{"compound": "CuZnAs", "space_group": "P63mc", "system": "-3% biaxial strain in the (11-20) plane", "method": "r2SCAN meta-GGA", "density of electronic states g(E) within roughly 0.2 eV on either side of the Fermi level [states/eV per atom]": 0.048, "elastic strain energy [meV per atom]": 14.92, "avg. in-plane stress (+ = tension) [GPa]": -4.654}
{"compound": "InSc2Ti", "space_group": "P4/mmm", "method": "WC", "density of electronic states g(E) within roughly 0.2 eV on either side of the Fermi level [states/eV per atom]": 1.247, "mean Fermi velocity ⟨vF⟩ [10⁵ m/s]": 2.708}
{"compound": "CoNi3V4", "space_group": "P4/mmm", "method": "GGA-PBEsol", "density of electronic states g(E) within roughly 0.2 eV on either side of the Fermi level [states/eV per atom]": 1.436}
{"compound": "C2GaNb4P", "space_group": "P-6m2", "method": "GGA-PBEsol", "density of electronic states g(E) within roughly 0.2 eV on either side of the Fermi level [states/eV per atom]": 0.372}
{"compound": "TiGa7", "space_group": "Fm-3m", "system": "+0.5% biaxial strain in the (001) plane", "method": "DFT-LDA", "density of electronic states g(E) within roughly 0.2 eV on either side of the Fermi level [states/eV per atom]": 0.543}
{"compound": "AuIn2", "space_group": "Fm-3m", "system": "-0.75% uniaxial strain along [111]", "method": "GGA-PBEsol", "density of electronic states g(E) within roughly 0.2 eV on either side of the Fermi level [states/eV per atom]": 0.344, "mean Fermi velocity ⟨vF⟩ [10⁵ m/s]": 11.51, "elastic strain energy [meV per atom]": 0.143, "tension-positive uniaxial stress [GPa]": -0.386}
{"compound": "LaO6Rh2", "space_group": "P-31m", "system": "biaxial ε∥ = +1.2%, (10-10) plane", "method": "r2SCAN meta-GGA", "density of electronic states g(E) within roughly 0.2 eV on either side of the Fermi level [states/eV per atom]": 0.280, "spin polarisation of the electronic states near the Fermi level [%]": -82.60, "largest atomic spin magnetic moment [Bohr magnetons]": 0.815, "elastic strain energy [meV per atom]": 1.869, "avg. in-plane stress (+ = tension) [GPa]": 2.094}
{"compound": "CdSn4Te5", "space_group": "I4/mmm", "method": "v2-sregTM", "density of electronic states g(E) within roughly 0.2 eV on either side of the Fermi level [states/eV per atom]": 0.098}
{"compound": "BaLi4P2", "space_group": "Cmmm", "method": "rev-vdW-DF2", "density of electronic states g(E) within roughly 0.2 eV on either side of the Fermi level [states/eV per atom]": 0.157}
{"compound": "holmium digallide", "space_group": "Fd-3m", "method": "GGA-PBEsol", "density of electronic states g(E) within roughly 0.2 eV on either side of the Fermi level [states/eV per atom]": 5.334, "spin polarisation of the electronic states near the Fermi level [%]": -89.88, "largest atomic spin magnetic moment [Bohr magnetons]": 3.506, "expt.": "HoGa2 (P6/mmm): ordered moment = 9.5 μB (for Ho, 4.2 K)"}
{"compound": "Au2InSc3", "space_group": "P4/mmm", "method": "WC", "density of electronic states g(E) within roughly 0.2 eV on either side of the Fermi level [states/eV per atom]": 0.776}
{"compound": "SbSe3Te", "space_group": "P21/m", "method": "r²SCAN+D4", "density of electronic states g(E) within roughly 0.2 eV on either side of the Fermi level [states/eV per atom]": 0.401}
{"compound": "TiVO4", "space_group": "I-4m2", "system": "-0.75% biaxial strain in the (001) plane", "method": "GGA-PBEsol", "density of electronic states g(E) within roughly 0.2 eV on either side of the Fermi level [states/eV per atom]": 0.519, "spin polarisation of the electronic states near the Fermi level [%]": 89.92, "largest atomic spin magnetic moment [Bohr magnetons]": 0.915, "elastic strain energy [meV per atom]": 1.180, "avg. in-plane stress (+ = tension) [GPa]": -2.103}
{"compound": "ordered Cs0.5Na0.5CdSb", "space_group": "P-3m1", "system": "uniaxial ε_[1-100] = +3%, ε⊥ = 0", "method": "r2SCAN meta-GGA", "density of electronic states g(E) within roughly 0.2 eV on either side of the Fermi level [states/eV per atom]": 0.089, "elastic strain energy [meV per atom]": 4.936, "tension-positive uniaxial stress [GPa]": 1.684}
{"compound": "C2PbSi", "space_group": "Pmm2", "system": "at 0.5 GPa", "method": "r²SCAN+rVV10", "density of electronic states g(E) within roughly 0.2 eV on either side of the Fermi level [states/eV per atom]": 0.304}
{"compound": "Fe5Si", "space_group": "P-62m", "system": "-0.5% biaxial strain in the (0001) plane", "method": "r2SCAN meta-GGA", "density of electronic states g(E) within roughly 0.2 eV on either side of the Fermi level [states/eV per atom]": 0.731, "spin polarisation of the electronic states near the Fermi level [%]": -57.03, "largest atomic spin magnetic moment [Bohr magnetons]": 2.647}
{"compound": "MnGa2Al6", "space_group": "P-62m", "system": "-1% uniaxial strain along [0001]", "method": "GGA-PBEsol", "density of electronic states g(E) within roughly 0.2 eV on either side of the Fermi level [states/eV per atom]": 0.319, "elastic strain energy [meV per atom]": 0.579, "tension-positive uniaxial stress [GPa]": -1.112}
{"compound": "Co2Ga2Yb", "space_group": "I4/mmm", "system": "biaxial ε∥ = -2%, (001) plane", "method": "DFT-LDA", "density of electronic states g(E) within roughly 0.2 eV on either side of the Fermi level [states/eV per atom]": 0.669, "elastic strain energy [meV per atom]": 1.452, "avg. in-plane stress (+ = tension) [GPa]": -0.837}
{"compound": "Al3Co4Ni", "space_group": "Immm", "method": "r2SCAN meta-GGA", "density of electronic states g(E) within roughly 0.2 eV on either side of the Fermi level [states/eV per atom]": 0.524, "spin polarisation of the electronic states near the Fermi level [%]": -38.11, "largest atomic spin magnetic moment [Bohr magnetons]": 1.880}
{"compound": "BiNbTi2Zr4", "space_group": "Amm2", "method": "r2SCAN meta-GGA", "density of electronic states g(E) within roughly 0.2 eV on either side of the Fermi level [states/eV per atom]": 1.046}
{"compound": "CdGa7", "space_group": "Fm-3m", "method": "GGA-PBEsol", "density of electronic states g(E) within roughly 0.2 eV on either side of the Fermi level [states/eV per atom]": 0.289}
{"compound": "PdCo2Pt5Ni2", "space_group": "P2/m", "method": "PBEsol+SOC", "density of electronic states g(E) within roughly 0.2 eV on either side of the Fermi level [states/eV per atom]": 1.237, "largest atomic spin magnetic moment [Bohr magnetons]": 1.847, "highest atom-resolved orbital moment mL in absolute value [Bohr magnetons]": 0.088}
{"compound": "CuN2Na5", "space_group": "I4/mmm", "system": "uniaxial strain ∥ [001]: -0.5%", "method": "GGA-PBEsol", "density of electronic states g(E) within roughly 0.2 eV on either side of the Fermi level [states/eV per atom]": 0.425, "elastic strain energy [meV per atom]": 0.261, "tension-positive uniaxial stress [GPa]": -0.568}
{"compound": "Hf5In4Ir", "space_group": "P4/mmm", "method": "r2SCAN meta-GGA", "density of electronic states g(E) within roughly 0.2 eV on either side of the Fermi level [states/eV per atom]": 0.633}
{"compound": "CaAg2Si2", "space_group": "I4/mmm", "system": "+2.4% biaxial strain in the (100) plane", "method": "DFT-LDA", "density of electronic states g(E) within roughly 0.2 eV on either side of the Fermi level [states/eV per atom]": 0.299}
{"compound": "Ge2S3Te", "system": "sheet, +1.6% biaxial strain in its plane", "method": "GGA-PBEsol", "density of electronic states g(E) within roughly 0.2 eV on either side of the Fermi level [states/eV per atom]": 0.255, "mean normal membrane stress (tension positive) [N/m]": 1.575}
{"compound": "WCu3", "space_group": "Fm-3m", "system": "-2.4% biaxial strain in the (001) plane", "method": "r²SCAN-L", "remark": "doubtful: the average over energy may be far from the value at the Fermi level itself, and can even change the other way", "density of electronic states g(E) within roughly 0.2 eV on either side of the Fermi level [states/eV per atom]": 0.590}
{"compound": "BiSn2Sr2", "space_group": "Cmmm", "method": "mBEEF", "density of electronic states g(E) within roughly 0.2 eV on either side of the Fermi level [states/eV per atom]": 0.336}
{"compound": "Pd5Ti3", "space_group": "P4/mmm", "system": "uniaxial ε_[100] = +2.4%, ε⊥ = 0", "method": "r2SCAN meta-GGA", "density of electronic states g(E) within roughly 0.2 eV on either side of the Fermi level [states/eV per atom]": 0.639, "elastic strain energy [meV per atom]": 5.674, "tension-positive uniaxial stress [GPa]": 4.754}
{"compound": "B4Fe2Zr", "space_group": "Immm", "method": "BEEF-vdW", "density of electronic states g(E) within roughly 0.2 eV on either side of the Fermi level [states/eV per atom]": 0.626, "spin polarisation of the electronic states near the Fermi level [%]": -60.52, "largest atomic spin magnetic moment [Bohr magnetons]": 1.230}
{"compound": "ordered Ba0.5Sr0.5PtPb3", "space_group": "Amm2", "system": "lattice fixed to that of BaSrPt2Sn6", "method": "WC", "density of electronic states g(E) within roughly 0.2 eV on either side of the Fermi level [states/eV per atom]": 0.368}
{"compound": "C5NbTa3", "space_group": "Cm", "method": "vdW-DF-cx", "density of electronic states g(E) within roughly 0.2 eV on either side of the Fermi level [states/eV per atom]": 0.382}